{"formula": "outward diffusion of O at the Al/Co-terminated CoAl(110) surface", "case": "the most weakly bound atom of an adsorbed layer of 10.3 O atoms/nm² (7 per cell), with the others left on the surface, from its most stable site up to 2.15 Å deep to that on the surface", "xc": "RPBE on rescaled rev-vdW-DF2 geometries", "remark": "not checked against measurements; metastable, as a structure with another adatom moved lies lower; magnetic, but relaxed without spin", "effective barrier for the overall process, ZPE not included [eV]": 0.00}
{"formula": "low-density amorphous InGaZnO4 (5.53 g/cm³)", "case": "In atom (bonded to 6 O; to 5 O without the defect; 3.66 Å from the defect) at an O vacancy (charge +2; the missing O was bonded to 1 In, 2 Ga and 1 Zn; nearest metals In at 2.4 Å, Ga at 2.5 Å, Zn at 2.5 Å, Ga at 2.7 Å and Ga at 3.3 Å)", "xc": "HSE06 on r2SCAN geometries", "remark": "such values missed their lab check, which had only other elements; a learned potential made the glass", "¹¹⁵In quadrupolar coupling constant C_Q [MHz]": -150}
{"formula": "gaseous IrO", "case": "name: iridium monoxide", "xc": "binary-encounter-Bethe (BEB) theory on Hartree-Fock orbitals with an ωB97M-V threshold", "remark": "not checked against measurements; Hartree-Fock's electronic state may differ from DFT's; a ground state's spin is unsure", "electron-impact ionisation rate coefficient for Maxwellian electrons at kT = 2 eV [m³/s]": 2.4e-16, "electron-impact ionisation rate coefficient for Maxwellian electrons at kT = 3 eV [m³/s]": 1.8e-15, "electron-impact ionisation rate coefficient for Maxwellian electrons at kT = 5 eV [m³/s]": 1.1e-14, "electron-impact ionisation rate coefficient for Maxwellian electrons at kT = 10 eV [m³/s]": 5.4e-14}
{"formula": "C_Mo in Mo3Si(110) (Si-terminated, site depth 4.1 Å)", "case": "C does not stay on-site when relaxed", "xc": "r2SCAN+rVV10 on rescaled rev-vdW-DF2 geometries", "remark": "the same calculation in rev-vdW-DF2 missed its lab check on pure metals", "formation energy of substitutional C at the Mo site with respect to CH4(g) − 2 H2(g) and Mo(s) [eV]": 4.53}
{"formula": "Y-doped anatase TiO2 with 1 Y on the Ti sublattice and 1 Li at interstitial sites per 8 f.u.", "case": "lowest-energy configuration found, zero stress, space group P1, axes of the ideal anatase cell with a ≤ b", "xc": "GGA-PBEsol", "remark": "not checked against measurements; functionals give different space groups; includes local shifts around the defects", "average polar displacement of Ti along a [Å]": 0.028, "average b-axis polar displacement of titanium atoms [Å]": 0.014, "c component of the average Ti polar displacement [Å]": 0.066}
{"formula": "electron ionization of gaseous InCl(NH2) with neutral loss of InCl to leave NH2⁺ and 2 free electrons", "xc": "B2GP-PLYP-D3(BJ)//ωB97X-D3(BJ)", "remark": "not checked against measurements", "thermochemical threshold at 0 K [eV]": 11.93}
{"formula": "c-Si (Fd-3m) at a substitutional As doping level of 9.2×10²⁰ cm⁻³ (atomic fraction 1.85%)", "case": "periodically doped with neutral impurities, r2SCAN cell parameters from before doping, excluding SOC", "xc": "r²SCAN", "remark": "the same calculation in HSE06 missed its lab check", "rigid-band electron optical effective mass of the undoped host at equal carrier density [m0]": 0.363, "unscreened plasma frequency ħω_p (rigid-band model of the undoped host, same electron density) [eV]": 1.87}
{"formula": "hydroxylated bixbyite In2O3(111), with 3.4 bridging OH per nm², after adsorbing 0.6 HCl per nm²", "case": "reaction HCl(g) → HCl(surface, split or whole), 1.78 nm² cell", "xc": "r2SCAN+rVV10", "remark": "not checked against measurements; a rebuilt layer, which a real surface needn't reach", "coverage-averaged reaction energy, 0 → this coverage [eV]": -2.17}
{"formula": "gas-phase reaction Se(NEtMe)2 → Se(NHMe)(NEtMe) + C2H4", "xc": "PBE0-D3(BJ)", "transition-state imaginary wavenumber (magnitude) [cm^-1]": 1091, "interatomic distance between carbon and hydrogen in the transition state, for the bond that breaks [Å]": 1.708, "interatomic distance between nitrogen and carbon in the transition state, for the bond that breaks [Å]": 1.547, "N···H separation in the TS structure for the nascent bond [Å]": 1.148}
{"formula": "interstitial Ca atom in amorphous hydrogenated silicon carbonitride, a-SiCN:H, containing 39 at.% H", "case": "defect charge +2, E_F at mid-gap, mean over cells (lowest-energy site in each)", "xc": "HSE06 on r2SCAN geometries", "remark": "not checked against measurements; the glass is a bond-switching model; the glass settled further in some cells", "solution energy relative to a free Ca atom [eV]": -1.75}
{"formula": "single N_Mo defect on a site 4.0 Å under the stepped (321) surface of Mo", "case": "N does not stay on-site when relaxed", "xc": "rev-vdW-DF2", "remark": "this method missed its lab check on pure metals", "reaction energy of N-for-Mo substitution by NH3 gas, with 3/2 H2(g) and solid Mo as by-products [eV]": 2.21}
{"formula": "reactant-side complex (CH3CH2OH + SiCl(OSiH3)3 → HCl + Si(OSiH3)3(OCH2CH3), gas phase)", "case": "singlet; second reactant: a molecular model of a chloride; surface modeled: silica", "xc": "r2SCAN-D4//ωB97X-D3(BJ)", "remark": "not checked against measurements", "ΔH_298 with respect to the isolated reactants [kJ/mol]": -28.4}
{"formula": "H-terminated Si(110) (one H per top-layer Si atom)", "case": "reaction Si-H* + Si2H6 → Si-SiH2(SiH3)* + H2, surface cell area 1.25 nm²", "xc": "r2SCAN+rVV10", "remark": "this method missed its lab check on barriers", "E_TS − E_IS, with the adsorbed state as initial state (IS) [eV]": 2.54, "E_TS relative to the separated reactants [eV]": 2.31}
{"formula": "the gas-phase dissociative ionization e⁻ + BH2(NH2) → BH2 + NH2⁺ + 2 e⁻", "xc": "r2SCAN-D4//ωB97X-D3(BJ)", "remark": "not checked against measurements", "thermochemical threshold at 0 K [eV]": 16.86}
{"formula": "hydroxylated (101) face of α-cristobalite SiO2 with 4.9 OH nm⁻² present as single silanols", "case": "band of the antisymmetric C-H stretch of CH3 bonded to O (4 modes per cell) at the reacting site after the step O-H* + SiPh(OMe)3 → O-SiPh(OMe)2* + MeOH, 1.6 nm² surface cell", "xc": "rev-vdW-DF2", "remark": "the product may have lower forms", "average length of the stretching bonds [Å]": 1.100}
{"formula": "gas-phase GeCl(NH2)2⁺ production via e⁻ + GeCl(NH2)3 → GeCl(NH2)2⁺ + NH2 + 2e⁻", "xc": "PBE0-D3(BJ)//ωB97X-D3(BJ)", "remark": "not checked against measurements", "thermochemical threshold at 0 K [eV]": 10.43}
{"formula": "dissociation of adsorbed CH3O into adsorbed HCHO and H on Mo/Si-terminated tetragonal MoSi2(110)", "xc": "optB88-vdW//rev-vdW-DF2", "remark": "not checked against measurements", "reaction energy for separately adsorbed reactants and products [eV]": 0.05}
{"formula": "the aqueous cleavage of the Si-O bond of Si(OH)2-O in the ring Si(OH)2O(SiH2O)2 (a cluster model of strained SiO2) by water", "case": "3 further explicit waters, in pure water, associative path", "xc": "ωB97M-V/SMD//B3LYP-D4", "remark": "this method missed its lab check", "ΔE_el(separated reactants → reactant complex) [kJ/mol]": -41.0, "relative electronic energy of TS1 (Si–O bond forming, separated reactants = 0) [kJ/mol]": -8.5, "electronic energy of the first intermediate (adduct) relative to the separated reactants [kJ/mol]": -10.9, "second-step (2 H transfers) transition-state electronic energy relative to the reactants at infinite separation [kJ/mol]": 26.3, "E_el(INT2, adduct) − E_el(separated reactants) [kJ/mol]": 21.2, "TS3 electronic energy referenced to the free reactants (Si-O bond-breaking and H-transfer step) [kJ/mol]": 29.8}
{"formula": "bare anatase TiO2(101)", "case": "etch step *TiCl + HCl(g) → *TiCl-Cl + H (on 1 O) (HCl splitting its H-Cl bond; once the site has reacted with 1 HCl), 1.16 nm² cell", "xc": "r2SCAN+rVV10", "remark": "not checked against measurements; a higher saddle may lie on the way; other bonds change too; the product isn't quite the equation's; the saddle covers only a later part of the step; the saddle covers only part of the step", "transition-state energy relative to the final state, E_TS − E_FS [eV]": 0.52}
{"formula": "reaction Ru(EtCp)(dmpd)* + O* → Ru(EtCp)* + CH3C(CH2)CHC(CH3)CH2O* on Ru(0001)", "case": "dmpd: 2,4-dimethylpentadienyl", "xc": "harmonic transition-state theory on RPBE//rev-vdW-DF2", "remark": "an adsorbed state has a lower form, perhaps behind a barrier; the path may rise further; a lower path, on which other bonds change too, may exist; only an estimate, as no saddle converged", "log10 of the forward reaction rate per site in s⁻¹ at unit coverages and 200 °C": -2.9, "log10 of the forward reaction rate per site in s⁻¹ at unit coverages and 300 °C": -0.3, "log10 of the forward reaction rate per site in s⁻¹ at unit coverages and 400 °C": 1.5}
{"formula": "substitutional As at the Ir site 2.3 Å below the Al/Ir-terminated IrAl(110) surface", "xc": "rev-vdW-DF2", "remark": "this method missed its lab check on pure metals", "reaction energy of As-for-Ir substitution by AsH3 gas, with 3/2 H2(g) and solid Ir as by-products [eV]": 1.83, "energy change on moving the impurity to this site from an equivalent site 4.4 Å below the surface [eV]": -0.86}
{"formula": "additional sodium atom in an amorphous SiBCN matrix containing 8% hydrogen", "case": "total charge +1, sample mean over the set of cells", "xc": "r²SCAN", "remark": "not checked against measurements; the glass is a bond-switching model; the guest binds to a flaw of the glass in some cells", "overall barrier to travel 10 Å from the most stable position [eV]": 0.99}
{"formula": "O vacancy near the amorphous HfO2/amorphous InGaZnO4 interface", "case": "1.5 Å into the amorphous HfO2 from interface 2, total charge 0, reaction: the O vacancy + H2 → 2 H on its cations", "xc": "r2SCAN + transition-state theory with a kT/h prefactor", "remark": "one path at one site in one model; the reactants have a lower arrangement; not checked against measurements", "lg(k_f/s⁻¹), ZPE-corrected, at 125 °C": 8.4, "lg(k_f/s⁻¹), ZPE-corrected, at 400 °C": 10.5}
{"formula": "amorphous HfO2 with a surface OH density of 6.7 nm⁻²", "case": "O atom (bonded to C, and to Hf of the surface) of intact adsorbed tBuCOOH, at a coverage of 0.84/nm²", "xc": "HSE06 ΔSCF on r2SCAN+rVV10 geometries", "remark": "its lab check passed, but had no case like this; one small patch, and a learned potential made the glass; at best metastable, as a reacted form is lower", "O 1s BE (vs. E_vac of the adsorbate-free surface, one-point calibration to experiment) [eV]": 537.09, "ΔBE(O 1s) vs. the substrate peak [eV]": 2.74}